Computed values

Within r²SCAN+rVV10, C12H14BiBr5N2 [P21/c] is found to have an electrons per atom (filled shells, N 2p) of 2.7, a band centre from the valence band top (filled shells, N 2p) of -6.51 eV, an electrons per atom (filled shells, H 1s) of 0.7, a band centre from the valence band top (filled shells, H 1s) of -6.11 eV, an electrons per atom (filled shells, Bi 6s) of 2.0 and a band centre from the valence band top (filled shells, Bi 6s) of -9.46 eV.